{"formula": "zinc-blende BN(100)/TlBiS2(01-12) heterostructure", "xc": "r2SCAN+rVV10 with HSE06 band edges", "valence band discontinuity ΔE_v (positive if higher in BN) [eV]": -3.60}
{"formula": "FeRh(100)/Ba3P4(100) interface", "xc": "r2SCAN+rVV10", "shortest film–substrate distance [Å]": 2.33, "dipole potential step across the interface [eV]": 0.68}
{"formula": "LaCuO3(10-14)/MgPd(110) interface", "xc": "r2SCAN+rVV10", "work of separation [J/m²]": 3.42, "shortest film–substrate distance [Å]": 1.91, "Φ(LaCuO3) − Φ(MgPd) [eV]": 1.80}
{"formula": "a-SiO2/mostly crystalline HfO2 interface with a 50/50 Ba/Tl mixed-oxide layer at 10.9×10¹⁴ cations per cm²", "xc": "r2SCAN with HSE06's opening", "remark": "a learned potential made the glass; this method failed its lab check", "calculated slab energy gap (E_c − E_v) [eV]": 3.372}
{"formula": "YNi/Si(111) Schottky contact", "xc": "r2SCAN with HSE06 band edges", "remark": "this method failed its lab check", "Schottky barrier Φ_n [eV]": 0.44, "Schottky barrier Φ_p [eV]": 0.68}
{"formula": "InP0.625Sb0.375/InAs on InAs(110)", "xc": "HSE06 + spin-orbit coupling", "conduction band discontinuity ΔE_c (positive if higher in InAs) [eV]": -0.444, "valence band discontinuity ΔE_v (positive if higher in InP0.625Sb0.375) [eV]": 0.197, "calculated band gap of InP0.625Sb0.375 [eV]": 0.546, "calculated band gap of InAs [eV]": 0.300}
{"formula": "Ba3Ti/amorphous Al2O3", "xc": "r²SCAN", "remark": "a learned potential made the glass; this method failed a lab check: effective work function on HfO₂", "Φ_m,eff [eV]": 3.287}
{"formula": "I-42d CdSnAs2(101) on I-42d ZnSnAs2(101), fit 2", "xc": "r2SCAN+rVV10", "remark": "not checked against measurements", "valence band discontinuity ΔE_v (positive if higher in CdSnAs2) [eV]": -0.07, "conduction band discontinuity ΔE_c (positive if higher in CdSnAs2) [eV]": -0.35}
{"formula": "monolayer GaSe on Os(10-10)", "xc": "r2SCAN+rVV10", "W_ad (unrelaxed) [J/m²]": 1.157, "interfacial spacing [Å]": 2.421, "work function Φ of the contact [eV]": 5.128, "change in E_vac after adding the 2D layer [eV]": -0.837}
{"formula": "YAg/AlN(0001) Schottky contact", "xc": "r2SCAN with HSE06 band edges", "remark": "this method failed its lab check", "Schottky barrier Φ_n [eV]": 3.06, "Schottky barrier Φ_p [eV]": 2.55}
{"formula": "amorphous-SiO2/mostly crystalline HfO2 interface with an oxide layer of Be and Ra in a 50:50 ratio", "xc": "r2SCAN with HSE06's opening", "remark": "a learned potential made the glass", "calculated slab energy gap (E_c − E_v) [eV]": 4.794}
{"formula": "cubic CuI(110)/CuInSe2(110) heterostructure", "xc": "r2SCAN+rVV10 with dielectric-dependent hybrid r2SCAN band edges", "remark": "not checked against measurements", "valence band discontinuity ΔE_v (positive if higher in CuI) [eV]": -0.17, "conduction band discontinuity ΔE_c (positive if higher in CuI) [eV]": 1.99}
{"formula": "VB2(10-11)/TiH2(101) interface", "xc": "r2SCAN+rVV10", "work of separation [J/m²]": 2.88, "shortest film–substrate distance [Å]": 1.83, "Φ(VB2) − Φ(TiH2) [eV]": 0.59}
{"formula": "MoN(11-20)/AlGa3N4(010) [wurtzite (11-20)] interface", "xc": "r2SCAN+rVV10", "remark": "this method failed a lab check: work of separation", "work of separation [J/m²]": 2.67}
{"formula": "crystalline MoNi on amorphous ZrO2 with 4.5 O/nm² between them", "xc": "r²SCAN", "remark": "a learned potential made the glass", "vacuum work function of the electrode cleaved from the insulator [eV]": 5.218, "W_sep (unrelaxed) [J/m²]": 2.849}
{"formula": "Nb(110) deposited on Y-terminated YB2(0001) (aluminium diboride structure)", "xc": "r2SCAN+rVV10", "interfacial separation [Å]": 2.88}